Simulation summary

## MgLa2O4 (space group I4/mmm), -0.8% biaxial strain in the (001) plane
HSE06@PBE results
calculated smallest direct gap: 4.314 eV